Computed values

With PET-OMat-S (machine-learned potential), we obtain for In2AuPd in P-3m1, #164 ((0001)-plane biaxial strain: -1.5%) (remark: without LO-TO splitting) an ω_max(Γ) of 160 1/cm.
Calculations on GaB2N2P in I-4m2, #119 with PBEsol (remark: doubtful) yield a conduction-band effective mass of 0.40 m₀.